Within r2SCAN with HSE06 band edges, C on O's site in rock-salt BaO (Fm-3m) (remark: further charges may be stable) is found to have a transition level above valence band (+4/+2) of 2.05 eV, a transition level below conduction band (+4/+2) of 1.27 eV, a transition level above valence band (+2/0) of 2.20 eV and a transition level below conduction band (+2/0) of 1.12 eV. Within r2SCAN with HSE06 band edges, V on Al's site in AlVO4 (P-1) (site 2i at 0.25 0.8 0.09) is found to have a transition level above valence band (+2/+1) of 1.57 eV, a transition level below conduction band (+2/+1) of 3.15 eV, a transition level above valence band (+1/0) of 2.56 eV, a transition level below conduction band (+1/0) of 2.16 eV, a transition level above valence band (0/-1) of 3.66 eV and a transition level below conduction band (0/-1) of 1.06 eV. Within r2SCAN with HSE06 band edges, W on Sb's site in AlSnSbO6 (P-31c) (remark: further charges may be stable) is found to have a transition level above valence band (+1/0) of 3.15 eV and a transition level below conduction band (+1/0) of 0.41 eV. A chromium dopant on a scandium site (Cr_Sc) in half-Heusler SnAuSc (F4̄3m, No. 216) was studied in HSE, where its transition level above valence band (0/-1) equals 0.02 eV, its transition level below conduction band (0/-1) equals 0.29 eV, its transition level above valence band (-1/-2) equals 0.26 eV and its transition level below conduction band (-1/-2) equals 0.04 eV.